DFT results

Q: What does PBEsol ΔSCF on r2SCAN+rVV10 geometries give for a surface Ni atom (bonded to 4 Si, and to Cl of the adsorbate; 0.2 Å above the adsorbate-free surface's top heavy atom) beside intact adsorbed GaCl3 on clean (010)-oriented NiSi surface (Pnma convention, b shorter than a and c) (at a coverage of 0.89/nm²) (remark: its lab check passed, but had no case like this; the thin slab distorts; the surface is metastable, as it has a lower form; partly dissociated, with a bond stretched by over 18%; at best metastable, as a reacted form is lower)?
A: The Ni 2p3/2 CLS relative to the substrate component is -0.79 eV.

Task: estimate the r2SCAN ΔSCF on r2SCAN+rVV10 geometries result for a Ni atom (in C5H5Ni; bonded to 5 C, and to 3 O of the surface) of the adsorbed product of the step O-H* + NiCp2 → O-Ni(C5H5)* + CpH on (0001)-oriented α-Al2O3 with its surface hydroxylated to 15.3 bridging OH per nm² (at a coverage of 0.73/nm²) (remark: not checked against measurements; the product may have lower forms; about the mean of a spin-split line; functionals disagree widely; less sure for a transition metal in a compound).
Answer: Ni 2p3/2 chemical shift referenced to the nickel atom bonded to 4 C in the free Ni(CO)4 molecule -3.75 eV, Ni 2p3/2 CLS in the initial-state approximation, relative to Ni bonded to 4 C in an isolated Ni(CO)4 molecule -3.12 eV and final-state contribution to the Ni 2p3/2 core-level shift relative to Ni bonded to 4 C in gas-phase Ni(CO)4 -0.63 eV